unimolecular gas-phase decomposition of SeH(CF3) to SeH + CF3
functional: CCSD(T)//ωB97X-D3(BJ)
remark: not checked against measurements
BDE(0 K): 2.71 eV

neutral Ne atom interacting with a neutral Rh atom in vacuum, ΔE = E_pair − ΣE_atom, lowest electronic state identified
functional: scalar-relativistic Hartree-Fock
remark: not checked against measurements
interaction potential at an internuclear distance of 1.8 Å: 2.682 eV
interaction potential at an internuclear distance of 2 Å: 1.279 eV
interaction potential at an internuclear distance of 2.2 Å: 0.672 eV
interaction potential at an internuclear distance of 2.4 Å: 0.386 eV
interaction potential at an internuclear distance of 2.6 Å: 0.236 eV
interaction potential at an internuclear distance of 2.8 Å: 0.150 eV

clean W(110), bis(ethylbenzene)molybdenum adsorbed on a full inhibitor layer of acetylacetone (enol) (bound by Hacac → C5H7O2* + ½ H2; 2.7 per nm²), 1.48 nm² surface unit cell
functional: transition-state theory on rev-vdW-DF2//r2SCAN+rVV10
remark: not checked against measurements; with estimated vibrations
base-10 logarithm of the rate constant for desorption of the intact molecule in s⁻¹ at 150 °C: 12.0

Ta (Im-3m), in uniaxial strain normal to (110), lateral lattice held
functional: r²SCAN
remark: past the first instability in r2SCAN
true axial stress σt under 9% tensile strain: 20.4 GPa
true axial stress σt under 12% tensile strain: 24.5 GPa
true axial stress σt under 15% tensile strain: 27.8 GPa
true axial stress σt under 18% tensile strain: 30.6 GPa
true axial stress σt under 21% tensile strain: 32.9 GPa
true axial stress σt under 24% tensile strain: 34.7 GPa

bare NiSi(010), in the setting Pnma, whose b is the shortest axis, Si atom (bonded to 3 C and Cl) of intact adsorbed SiMe3Cl, coverage 0.89 per nm²
functional: r2SCAN ΔSCF on r2SCAN+rVV10 geometries
remark: not checked against measurements; the thin slab distorts; the surface is metastable, as it has a lower form; at best metastable, as a reacted form is lower; the hole is probably overscreened in this small cell
work-function-corrected Si 2p3/2 BE shift (adsorbate-free surface Φ added) relative to Si bonded to 3 C and Cl in gas-phase TMSCl: -0.62 eV
final-state (screening) part of the Si 2p3/2 shift (relative to Si bonded to 3 C and Cl in gaseous SiMe3Cl, after adding the adsorbate-free surface's work function): -1.69 eV

Si0.5Ge0.5(100), with OH on each dimer's Si and H on its Ge, on alternate sides of the row, after replacing 3.3 OH per nm² by F, surface unit cell of 1.23 nm²
functional: r2SCAN+rVV10
remark: one random arrangement of the alloy; this method missed its lab check on level shifts
shift of the vacuum level from the unmodified surface, relative to the potential deep in the slab: 1.02 eV

a single Rh adatom on Rh(111) with Ta in a quarter of its top layer
functional: GGA-PBEsol
remark: the same calculation in r2SCAN+rVV10 missed its lab check on metal adatoms; the added element's arrangement is assumed
energy of adsorption from the free atom (negative for stable adsorption): -5.684 eV

Ge on Sn's site in free-standing monolayer SnS (puckered)
functional: r2SCAN+rVV10 + spin-orbit coupling
remark: an unsure charge correction; such values missed their lab check
ε(2+/0) − Ev: -0.25 eV
Ec − ε(2+/0): 2.04 eV
Fermi-level position of the +2/0 charge-state transition, with the vacuum level as zero: -5.21 eV